{"formula": "TiNiCu", "sg": "I4mm", "xc": "AM05+SOC", "electronic DOS in a window of about ±0.2 eV centered on the Fermi energy [states/eV per atom]": 0.497}
{"formula": "LaNiZnGe", "sg": "R3m", "xc": "WC", "electronic DOS in a window of about ±0.2 eV centered on the Fermi energy [states/eV per atom]": 0.675, "Fermi velocity averaged over the Fermi surface [10⁵ m/s]": 3.626}
{"formula": "TiMoSi2C4", "sg": "P3m1", "case": "at 4 GPa", "xc": "vdW-DF2", "electronic DOS in a window of about ±0.2 eV centered on the Fermi energy [states/eV per atom]": 0.253}
{"formula": "LaTiN2", "sg": "R-3m", "xc": "r2SCAN-L", "electronic DOS in a window of about ±0.2 eV centered on the Fermi energy [states/eV per atom]": 0.318, "Fermi velocity averaged over the Fermi surface [10⁵ m/s]": 5.970}
{"formula": "ScAlSi", "sg": "Cmcm", "xc": "DFT-PBEsol", "electronic DOS in a window of about ±0.2 eV centered on the Fermi energy [states/eV per atom]": 0.319, "Hill shear modulus [GPa]": 72.59, "Young's modulus (Voigt–Reuss–Hill average) [GPa]": 176.4, "direction-averaged Drude plasma frequency [eV]": 4.069, "orientation-averaged ρλ product [10⁻¹⁶ Ω m²]": 17.85, "Poisson's ratio νH in the Hill approximation": 0.215}
{"formula": "Sr2MgAlIn2", "sg": "Cm", "case": "+1.5% uniaxial strain along [010]", "xc": "MS-PBEl", "electronic DOS in a window of about ±0.2 eV centered on the Fermi energy [states/eV per atom]": 0.411, "elastic strain energy [meV/atom]": 1.618, "axial stress under uniaxial loading (tensile positive) [GPa]": 0.860}
{"formula": "Pt5Ga", "sg": "Cmmm", "xc": "DFT (r2SCAN)", "electronic DOS in a window of about ±0.2 eV centered on the Fermi energy [states/eV per atom]": 0.813}
{"formula": "La4NiIn3", "sg": "Pmm2", "xc": "SG4", "electronic DOS in a window of about ±0.2 eV centered on the Fermi energy [states/eV per atom]": 0.968}
{"formula": "TaNi2Si2", "sg": "I4/mmm", "xc": "hybrid DFT (HSE06)", "electronic DOS in a window of about ±0.2 eV centered on the Fermi energy [states/eV per atom]": 0.262, "Hill shear modulus [GPa]": 93.89, "Young's modulus (Voigt–Reuss–Hill average) [GPa]": 246.7, "C11 [GPa]": 300.7, "C12 [GPa]": 181.2, "C13 [GPa]": 170.1}
{"formula": "MgNb2Ni3", "sg": "P4/mmm", "xc": "HSEsol", "electronic DOS in a window of about ±0.2 eV centered on the Fermi energy [states/eV per atom]": 0.445}
{"formula": "SrAuSi", "sg": "P6_3/mmc", "xc": "DFT (r2SCAN)", "electronic DOS in a window of about ±0.2 eV centered on the Fermi energy [states/eV per atom]": 0.628, "direction-averaged Drude plasma frequency [eV]": 4.958, "intraband plasma energy for polarisation parallel to the basal plane [eV]": 5.987, "c-axis Drude plasma frequency [eV]": 1.434, "orientation-averaged ρλ product [10⁻¹⁶ Ω m²]": 15.28, "ρλ perpendicular to the c-axis [10⁻¹⁶ Ω m²]": 10.77}
{"formula": "NbNiCo4", "sg": "F-43m", "xc": "DFT (r2SCAN)", "electronic DOS in a window of about ±0.2 eV centered on the Fermi energy [states/eV per atom]": 1.150, "spin polarization near the Fermi level [%]": -58.00, "maximum local spin moment [μ_B]": 1.780}
{"formula": "WCu2In", "sg": "P4/mmm", "case": "lattice fixed to that of WIr2In", "xc": "OFR2", "electronic DOS in a window of about ±0.2 eV centered on the Fermi energy [states/eV per atom]": 0.406, "Fermi velocity averaged over the Fermi surface [10⁵ m/s]": 5.447}
{"formula": "Ti3Cu", "sg": "Fm-3m", "case": "lattice fixed to that of Ti3Ir", "xc": "hybrid DFT (HSE06)", "remark": "doubtful: the cells may be in different spin or electronic states, so their differences needn't come from the stated change", "electronic DOS in a window of about ±0.2 eV centered on the Fermi energy [states/eV per atom]": 0.380}
{"formula": "Hf2ZnN", "sg": "R-3m", "xc": "hybrid DFT (HSE06)", "electronic DOS in a window of about ±0.2 eV centered on the Fermi energy [states/eV per atom]": 0.289, "Fermi velocity averaged over the Fermi surface [10⁵ m/s]": 5.968}
{"formula": "TiW2CN2", "sg": "P3m1", "xc": "r2SCAN+rVV10", "remark": "doubtful: the cells may be in different spin or electronic states, so their differences needn't come from the stated change", "electronic DOS in a window of about ±0.2 eV centered on the Fermi energy [states/eV per atom]": 0.357}
{"formula": "Fe5As", "sg": "Cmmm", "xc": "hybrid DFT (HSE06)", "remark": "doubtful: it relaxed to a cell whose proportions differ from the given one's by over 8%", "electronic DOS in a window of about ±0.2 eV centered on the Fermi energy [states/eV per atom]": 0.284, "spin polarization near the Fermi level [%]": -24.69, "maximum local spin moment [μ_B]": 3.165}
{"formula": "Sc2MgZn", "sg": "P4/mmm", "xc": "DFT-PBEsol", "electronic DOS in a window of about ±0.2 eV centered on the Fermi energy [states/eV per atom]": 1.020, "Hill shear modulus [GPa]": 32.77, "Young's modulus (Voigt–Reuss–Hill average) [GPa]": 83.36, "C11 [GPa]": 96.17, "C12 [GPa]": 40.47, "C13 [GPa]": 53.54}
{"formula": "MgAg2Al2", "sg": "C2/m", "case": "(001) plane strained biaxially by +2.4%", "xc": "DFT (r2SCAN)", "electronic DOS in a window of about ±0.2 eV centered on the Fermi energy [states/eV per atom]": 0.228, "mean in-plane stress σ∥ (positive = tensile) [GPa]": 2.449}
{"formula": "Fe3Ga", "sg": "Immm", "case": "ε_[010] = +1%, uniaxial", "xc": "hybrid DFT (HSE06)", "electronic DOS in a window of about ±0.2 eV centered on the Fermi energy [states/eV per atom]": 0.359, "spin polarization near the Fermi level [%]": -38.18, "maximum local spin moment [μ_B]": 3.138, "elastic strain energy [meV/atom]": 0.309, "axial stress under uniaxial loading (tensile positive) [GPa]": 0.569, "observed": "unstrained Fe3Ga (Fm-3m): ordered moment = 1.5 μB (for Fe, 298 K, site A)"}
{"formula": "Ag4Pt2InAl", "sg": "P-6m2", "xc": "hybrid DFT (HSE06)", "remark": "doubtful", "electronic DOS in a window of about ±0.2 eV centered on the Fermi energy [states/eV per atom]": 0.248}
{"formula": "VCrIr3Mn3", "sg": "P-6m2", "case": "+2% uniaxial deformation along [11-20], cell otherwise fixed", "xc": "DFT-PBEsol", "remark": "doubtful: the cells may be in different spin or electronic states, so their differences needn't come from the stated change", "electronic DOS in a window of about ±0.2 eV centered on the Fermi energy [states/eV per atom]": 1.187, "elastic strain energy [meV/atom]": 3.113, "axial stress under uniaxial loading (tensile positive) [GPa]": 6.416}
{"formula": "Ta2Mo", "sg": "C2/m", "xc": "rSCAN", "electronic DOS in a window of about ±0.2 eV centered on the Fermi energy [states/eV per atom]": 0.928, "Fermi velocity averaged over the Fermi surface [10⁵ m/s]": 4.840}
{"formula": "ScSnTe", "sg": "P4/nmm", "case": "at 2 GPa", "xc": "DFT-PBEsol", "electronic DOS in a window of about ±0.2 eV centered on the Fermi energy [states/eV per atom]": 0.490}